DFT results

ScBa2BiO6 [P4/mmm], ordered P4/mmm structure with 33% unlike-atom pairs
functional: MACE-MPA-0 (machine-learned potential)
V/N: 15.5 A^3/atom

Cr3MnP4O16 [Pm]
functional: PBE+U
formation enthalpy: -2.53 eV per atom

Mn6GaAgN2 [Fm-3m]
functional: PET-OMat-S (machine-learned potential)
lowest q = 0 optical phonon frequency ν_opt (minus sign if imaginary): 92.88 cm⁻¹

MgCdZn2S4 [Pm]
functional: MACE-MPA-0+D3(BJ) (machine-learned potential)
V/N: 21.5 A^3/atom

TaRe2Mo2P5 [Amm2], at a pressure of 2.5 GPa
functional: PBEsol
density of states within about 0.2 eV of the Fermi energy: 0.506 states/eV per atom

Zn4TeSSe2 [P3m1], +2% equibiaxial strain in (0001)
functional: LDA
V/N: 22.6 A^3/atom

Zn4SiS6 [Cc]
functional: SevenNet-l3i5 (machine-learned potential)
lowest q = 0 optical phonon frequency ν_opt (minus sign if imaginary): 51.61 cm⁻¹

Sn2SeTe [R-3m]
functional: PBEsol
calculated bandgap energy: 0.00 eV